- Ga3Pd2Y2 (space group C2/m): PBEsol density of states N(E) averaged over approximately EF ± 0.4 eV 0.569 states/eV per atom
- Pd7Ru (space group Fm-3m), neutral palladium-site vacancy (next to 12 Pd), 32-atom cell: PBEsol density of states N(E) averaged over approximately EF ± 0.4 eV 1.566 states/eV per atom
- Fe5MnPdPt (space group Amm2), iridium substitutional on platinum, 1 in 4: PBEsol density of states N(E) averaged over approximately EF ± 0.4 eV 0.966 states/eV per atom, DOS spin polarization near EF -22.40 %, total spin moment ms of the cell 69.94 μB, maximum site-projected spin moment 3.240 μB
- Se6TaTe2W3 (space group P3m1), arsenic substitutional on tellurium (next to 3 Ta), 1 in 6: HSE06+D3(BJ) density of states N(E) averaged over approximately EF ± 0.4 eV 0.203 states/eV per atom
- Al2Pd (space group Pnma), cadmium substitutional on aluminum (10-fold site), 1 in 16: r2SCAN density of states N(E) averaged over approximately EF ± 0.4 eV 0.158 states/eV per atom
- Ir2LaSbSn (space group Cmme), gallium substitutional on tin, 1 in 6: HSE06 density of states N(E) averaged over approximately EF ± 0.4 eV 0.407 states/eV per atom
- Mn4NbP2 (space group P42/mnm), (001)-oriented surface, 9.0 Å film: r2SCAN density of states N(E) averaged over approximately EF ± 0.4 eV 0.987 states/eV per atom
- AuGaNi2 (space group P4/mmm), neutral gold-site vacancy, 32-atom cell: optB88-vdW density of states N(E) averaged over approximately EF ± 0.4 eV 0.763 states/eV per atom
- Y2PtPd3In2 (space group P3m1): HSE06 density of states N(E) averaged over approximately EF ± 0.4 eV 0.451 states/eV per atom
- orthorhombic PtSi (space group Pnma), Bi substituting for Pt, 1 in 16: MN12-L density of states N(E) averaged over approximately EF ± 0.4 eV 0.297 states/eV per atom
- NbRhAu (space group I4mm): PBEsol density of states N(E) averaged over approximately EF ± 0.4 eV 0.628 states/eV per atom
- Ta7Mo (space group P-1): r2SCAN density of states N(E) averaged over approximately EF ± 0.4 eV 1.155 states/eV per atom